Calculations on kosmochlor (CrNaSi₂O₆) with r²SCAN+U yield a per-atom electron population of the occupied Cr(3d) states of 4.0, an occupied Cr 3d band center relative to the valence band maximum of -2.17 eV, a per-atom electron population of the occupied Si(3p) states of 0.9, an occupied Si 3p band center relative to the valence band maximum of -5.43 eV, a per-atom electron population of the occupied O(2p) states of 5.2 and an occupied O 2p band center relative to the valence band maximum of -3.66 eV.
With r²SCAN+rVV10, we obtain for C14H15N3O3 in P-1 a per-atom electron population of the occupied C(2p) states of 2.7, an occupied C 2p band center relative to the valence band maximum of -5.22 eV, a per-atom electron population of the occupied H(1s) states of 0.6, an occupied H 1s band center relative to the valence band maximum of -6.27 eV, a per-atom electron population of the occupied O(2p) states of 4.8 and an occupied O 2p band center relative to the valence band maximum of -4.21 eV.
With DFT-r2SCAN, we obtain for ZnNiSc₂ in No. 123 a per-atom electron population of the occupied Sc(3d) states of 2.1, an occupied Sc 3d band centre relative to EF of -1.78 eV, a per-atom electron population of the occupied Ni(3d) states of 8.9, an occupied Ni 3d band centre relative to EF of -1.91 eV, a per-atom electron population of the occupied Zn(3d) states of 9.9 and an occupied Zn 3d band centre relative to EF of -7.37 eV.
Calculations on AuRb₂SbS₄ in No. 57 with r²SCAN+rVV10 yield a per-atom electron population of the occupied Rb(4p) states of 6.0, an occupied Rb 4p band center relative to the valence band maximum of -10.13 eV, a per-atom electron population of the occupied Au(5d) states of 9.6, an occupied Au 5d band center relative to the valence band maximum of -2.83 eV, a per-atom electron population of the occupied Sb(5s) states of 1.3 and an occupied Sb 5s band center relative to the valence band maximum of -10.61 eV.
Calculations on ZnCuV₂ in No. 51 with DFT-r2SCAN yield a per-atom electron population of the occupied V(3d) states of 4.0, an occupied V 3d band centre relative to EF of -1.55 eV, a per-atom electron population of the occupied Cu(3d) states of 9.8, an occupied Cu 3d band centre relative to EF of -3.32 eV, a per-atom electron population of the occupied Zn(3d) states of 10 and an occupied Zn 3d band centre relative to EF of -7.51 eV.
Calculations on CePbCs₂Se₄ in No. 10 with r²SCAN+rVV10 yield a per-atom electron population of the occupied Ce(4f) states of 1.0, an occupied Ce 4f band center relative to the valence band maximum of -0.93 eV, a per-atom electron population of the occupied Se(4p) states of 4.7 and an occupied Se 4p band center relative to the valence band maximum of -1.63 eV.
With DFT-r2SCAN, we obtain for V₄CuO₁₁ in No. 8 a per-atom electron population of the occupied Cu(3d) states of 9.1, an occupied Cu 3d band center relative to the valence band maximum of -2.13 eV, a per-atom electron population of the occupied V(3d) states of 2.9, an occupied V 3d band center relative to the valence band maximum of -3.86 eV, a per-atom electron population of the occupied O(2p) states of 4.7 and an occupied O 2p band center relative to the valence band maximum of -3.01 eV.
With DFT-r2SCAN, we obtain for AgMg₄As₃O₁₂ in No. 122 a per-atom electron population of the occupied O(2p) states of 5.1 and an occupied O 2p band center relative to the valence band maximum of -3.58 eV.
Calculations on CsTlZrCl6 in P-31c with r²SCAN+rVV10 yield a per-atom electron population of the occupied Cl(3p) states of 5.5 and an occupied Cl 3p band center relative to the valence band maximum of -1.52 eV.
Calculations on Pu2Br4F in R-3m with r²SCAN+U yield a per-atom electron population of the occupied F(2p) states of 5.4 and an occupied F 2p band centre relative to EF of -6.92 eV.
With DFT-r2SCAN, we obtain for Sn₃GaCa₃ in No. 12 a per-atom electron population of the occupied Sn(5p) states of 3.4 and an occupied Sn 5p band centre relative to EF of -2.42 eV.
Calculations on PuU₃Cs₄S₈ in No. 166 with r²SCAN+rVV10 yield a per-atom electron population of the occupied Pu(5f) states of 5.4, an occupied Pu 5f band centre relative to EF of -1.09 eV, a per-atom electron population of the occupied S(3p) states of 4.7 and an occupied S 3p band centre relative to EF of -3.77 eV.
With DFT-r2SCAN, we obtain for AgP2O6 in Cmcm a per-atom electron population of the occupied Ag(4d) states of 9.4, an occupied Ag 4d band center relative to the valence band maximum of -2.43 eV, a per-atom electron population of the occupied P(3p) states of 1.1, an occupied P 3p band center relative to the valence band maximum of -6.28 eV, a per-atom electron population of the occupied O(2p) states of 5.0 and an occupied O 2p band center relative to the valence band maximum of -3.58 eV.
With DFT-r2SCAN, we obtain for Sm2Pd2In in P4/mbm a per-atom electron population of the occupied In(5p) states of 2.2 and an occupied In 5p band centre relative to EF of -2.05 eV.
With DFT-r2SCAN, we obtain for Fe₄V₃ in No. 148 a per-atom electron population of the occupied V(3d) states of 3.9, an occupied V 3d band centre relative to EF of -2.44 eV, a per-atom electron population of the occupied Fe(3d) states of 6.7 and an occupied Fe 3d band centre relative to EF of -3.02 eV.
With DFT-r2SCAN, we obtain for Y3AgAl2 in P4/mmm a per-atom electron population of the occupied Y(4d) states of 2.2, an occupied Y 4d band centre relative to EF of -1.94 eV, a per-atom electron population of the occupied Ag(4d) states of 9.7, an occupied Ag 4d band centre relative to EF of -5.18 eV, a per-atom electron population of the occupied Al(3p) states of 2.3 and an occupied Al 3p band centre relative to EF of -2.03 eV.
With DFT-r2SCAN, we obtain for ZnCuLa₂ in No. 123 a per-atom electron population of the occupied Zn(3d) states of 9.9 and an occupied Zn 3d band centre relative to EF of -7.21 eV.
With DFT-r2SCAN, we obtain for CuMgBaGe₂ in No. 119 a per-atom electron population of the occupied Ge(4p) states of 3.7 and an occupied Ge 4p band centre relative to EF of -2.22 eV.
Calculations on SnCoZr₄ in No. 124 with DFT-r2SCAN yield a per-atom electron population of the occupied Zr(4d) states of 3.1, an occupied Zr 4d band centre relative to EF of -1.44 eV, a per-atom electron population of the occupied Co(3d) states of 7.9, an occupied Co 3d band centre relative to EF of -2.03 eV, a per-atom electron population of the occupied Sn(5s) states of 1.3 and an occupied Sn 5s band centre relative to EF of -7.89 eV.
With DFT-r2SCAN, we obtain for Ga₄InAg₃La₂ in No. 115 a per-atom electron population of the occupied Ga(4p) states of 2.3 and an occupied Ga 4p band centre relative to EF of -2.55 eV.
With DFT-r2SCAN, we obtain for Sc6PTe5 in C2/m a per-atom electron population of the occupied Sc(3d) states of 1.9, an occupied Sc 3d band centre relative to EF of -2.53 eV, a per-atom electron population of the occupied P(3p) states of 4.0, an occupied P 3p band centre relative to EF of -3.78 eV, a per-atom electron population of the occupied Te(5s) states of 1.7 and an occupied Te 5s band centre relative to EF of -12.38 eV.
Calculations on Pt₃Mg₄ in No. 166 with DFT-r2SCAN yield a per-atom electron population of the occupied Pt(5d) states of 9.5 and an occupied Pt 5d band centre relative to EF of -3.14 eV.
With r²SCAN+rVV10, we obtain for IBr₃Cl in No. 1 a per-atom electron population of the occupied I(5p) states of 4.4, an occupied I 5p band center relative to the valence band maximum of -2.61 eV, a per-atom electron population of the occupied Br(4p) states of 5.1, an occupied Br 4p band center relative to the valence band maximum of -2.13 eV, a per-atom electron population of the occupied Cl(3p) states of 5.2 and an occupied Cl 3p band center relative to the valence band maximum of -2.90 eV.
Calculations on TcGaSr₂O₆ in No. 225 with DFT-r2SCAN yield a per-atom electron population of the occupied Ga(4s) states of 0.4, an occupied Ga 4s band centre relative to EF of -8.07 eV, a per-atom electron population of the occupied Ga(4p) states of 0.7, an occupied Ga 4p band centre relative to EF of -5.68 eV, a per-atom electron population of the occupied Tc(4d) states of 4.6 and an occupied Tc 4d band centre relative to EF of -4.61 eV.